## the reaction 4 Al(C2H5)3(g) + TiCl4(g) → Ti(s) + 4 Al(C2H5)2Cl(g) + 4 C2H4(g) + 2 H2(g)
optB88-vdW//rev-vdW-DF2 results
remark: this method missed its lab check, putting depositions too far uphill
ΔG$_{rxn}$ (200 °C, each gas at 1 bar): -0.17 eV
ΔG$_{rxn}$ (300 °C, each gas at 1 bar): -0.83 eV
ΔG$_{rxn}$ (400 °C, each gas at 1 bar): -1.48 eV